Simulation summary

1. Pca2_1 Hf$_{0.5}$Zr$_{0.5}$O$_2$ (101) slab in vacuum (4 cation layers), P ∥ c, alternating Hf/Zr planes, 3 H$_2$O(ads) per face and 1 H⁺ moved (P+ face → P− face) per 37 Å²: r2SCAN+rVV10 (remark: not checked against measurements; the bare film is only metastable) energy change from the bare film (per cell, taking up H2O, negative if favorable) -10.013 eV